DD-RSH-CAM gives the titanium interstitial in ZB InP a ZPL of the conduction-band-to-defect transition (initial charge state +3) of 1.03 eV, a Franck–Condon shift for electron capture at charge +3 of 0.21 eV, an average phonon energy ⟨ħω⟩ for electron trapping at a defect of charge +3 of 35 meV, a PL peak position for radiative electron capture by the +3 charge state of 0.82 eV and an emission FWHM at 300 K for electron capture in charge state +3 of 0.26 eV. r2SCAN with HSE06 band edges gives rhenium on the silicon site in alpha-Si₃N₄ [P31c, trigonal] (multiplicity 6, Wyckoff letter c, fractional position 0.08, 0.51, 0) a ZPL of the conduction-band-to-defect transition (initial charge state +1) of 3.48 eV, a Franck–Condon shift for electron capture at charge +1 of 0.59 eV, an average phonon energy ⟨ħω⟩ for electron trapping at a defect of charge +1 of 98 meV, a lower bound on the Huang–Rhys factor S for electron capture in charge state +1 of 6.1, a classical barrier for nonradiative electron capture in the +1 charge state of 3.52 eV and a PL peak position for radiative electron capture by the +1 charge state of 2.89 eV. r2SCAN with HSE06 band edges predicts that a native selenium interstitial in Cu₃SbSe₃ [Pnma, orthorhombic] has a ZPL for capture of a valence-band hole (initial charge state -1) of 0.92 eV. hybrid DFT (HSE06) gives interstitial H in 3R-MoS2 [R3m] a ZPL for capture of a valence-band hole (initial charge state 0) of 0.92 eV. r2SCAN with HSE06 band edges gives vanadium on the magnesium site in α-MgSO₄ a ZPL of the conduction-band-to-defect transition (initial charge state +1) of 4.51 eV, a Franck–Condon shift for electron capture at charge +1 of 1.14 eV, an average phonon energy ⟨ħω⟩ for electron trapping at a defect of charge +1 of 101 meV, a lower bound on the Huang–Rhys factor S for electron capture in charge state +1 of 11.2, a classical barrier for nonradiative electron capture in the +1 charge state of 2.51 eV and a PL peak position for radiative electron capture by the +1 charge state of 3.37 eV. r2SCAN with HSE06 band edges gives antimony on the germanium site in ZrGe₂O₆ [C2/c, monoclinic] a ZPL of the conduction-band-to-defect transition (initial charge state 0) of 3.14 eV, a Franck–Condon shift for electron capture at charge 0 of 1.93 eV, an average phonon energy ⟨ħω⟩ for electron trapping at a defect of charge 0 of 54 meV, a lower bound on the Huang–Rhys factor S for electron capture in charge state 0 of 35.8, a classical barrier for nonradiative electron capture in the 0 charge state of 0.19 eV and a PL peak position for radiative electron capture by the 0 charge state of 1.20 eV. r2SCAN with HSE06 band edges predicts that a native silicon interstitial in thortveitite (Sc₂Si₂O₇) [C2/m, monoclinic] (remark: further charges may be stable) has a ZPL of the conduction-band-to-defect transition (initial charge state +3) of 3.53 eV, a Franck–Condon shift for electron capture at charge +3 of 1.75 eV, an average phonon energy ⟨ħω⟩ for electron trapping at a defect of charge +3 of 55 meV, a classical barrier for nonradiative electron capture in the +3 charge state of 0.45 eV, a PL peak position for radiative electron capture by the +3 charge state of 1.77 eV and an emission FWHM at 300 K for electron capture in charge state +3 of 0.82 eV. r2SCAN with HSE06 band edges gives the hydrogen interstitial in Pt₂Ba₅O₉ [P321, trigonal] (remark: further charges may be stable) a ZPL for capture of a valence-band hole (initial charge state -1) of 2.01 eV. r2SCAN with HSE06 band edges predicts that oxygen on the phosphorus site in γ-MnP₄ (Wyckoff site 4a, x = 0.2, y = 0.25, z = 0.44) has a ZPL of the conduction-band-to-defect transition (initial charge state +1) of 0.89 eV, a Franck–Condon shift for electron capture at charge +1 of 0.20 eV, an average phonon energy ⟨ħω⟩ for electron trapping at a defect of charge +1 of 43 meV, a PL peak position for radiative electron capture by the +1 charge state of 0.70 eV and an emission FWHM at 300 K for electron capture in charge state +1 of 0.26 eV. hybrid DFT (HSE06) gives a phosphorus-on-boron antisite in zinc blende BP [F-43m, cubic] (remark: further charges may be stable) a ZPL for capture of a valence-band hole (initial charge state +1) of 1.11 eV, a lattice relaxation energy for hole capture by the +1 charge state of 0.17 eV, a mean phonon energy of the q → q + 1 hole-capture transition with q = +1 of 58 meV, a free-to-bound emission peak (radiative hole capture, initial q = +1) of 0.93 eV and an emission bandwidth at 300 K for hole capture by a center of charge +1 of 0.26 eV. r2SCAN with HSE06 band edges gives a native oxygen interstitial in Nb₂Ca₄O₉ [P2₁/c, monoclinic] (remark: further charges may be stable) a ZPL of the conduction-band-to-defect transition (initial charge state -1) of 2.48 eV, a Franck–Condon shift for electron capture at charge -1 of 1.74 eV, an average phonon energy ⟨ħω⟩ for electron trapping at a defect of charge -1 of 69 meV, a lower bound on the Huang–Rhys factor S for electron capture in charge state -1 of 25.2 and a classical barrier for nonradiative electron capture in the -1 charge state of 0.08 eV. r2SCAN with HSE06 band edges gives a tungsten-on-terbium antisite in Tb₃WO₉B [P6₃, hexagonal] a ZPL for capture of a valence-band hole (initial charge state +2) of 2.94 eV, a lattice relaxation energy for hole capture by the +2 charge state of 1.12 eV, a mean phonon energy of the q → q + 1 hole-capture transition with q = +2 of 70 meV, a lower bound on the HR factor for hole capture at charge +2 of 15.9, a classical barrier ΔEb for non-radiative hole capture in the +2 charge state of 0.74 eV and a free-to-bound emission peak (radiative hole capture, initial q = +2) of 1.82 eV.